Simulation summary

Sr2Cu3O5 in Cmmm by r2SCAN meta-GGA => formation energy relative to the convex hull 7 meV per atom, cohesion energy 4.65 eV/atom, D_calc 5.63 g/cm3
alpha-Al₂O₃ in No. 167, nitrogen–copper defect pair (N_O–Cuᵢ) by HSE06 hybrid DFT (remark: N_O–Cu_i(+5) may not be converged) => ε(+3/+5) − Ev 0.14 eV, Ec − ε(+3/+5) 7.97 eV